First-principles data

compound, symmetry, case, theory, remark, surface energy σ [J/m2]
(111)-oriented AsPSc₂ surface, "P4/nmm, No. 129", -, r2SCAN meta-GGA, -, 0.9
(20-21)-oriented Pd₆TaZr surface, "P6₃/mmc, No. 194", -, r2SCAN meta-GGA, -, 1.9
(100)-oriented Mg₅O₁₅Sb₄ surface, "P1, No. 1", -, r2SCAN meta-GGA, may be polar, 1.7
BaSr3Te2Se2, P4/nmm, (112) surface, r2SCAN+rVV10, -, 0.5
(131)-oriented Er₂IrNa₃S₆ surface, "C2/m, No. 12", -, r2SCAN meta-GGA, -, 0.6
(210)-oriented PRe₂ surface, "Pnma, No. 62", -, r2SCAN meta-GGA, -, 2.5
(111)-oriented Ge₁₃Pr₃Ru₄ surface, "Pm-3n, No. 223", -, r2SCAN meta-GGA, -, 1.2
(10-2)-oriented KTaTe₃W₂ surface, "P2₁/m, No. 11", -, r2SCAN+rVV10, -, 0.3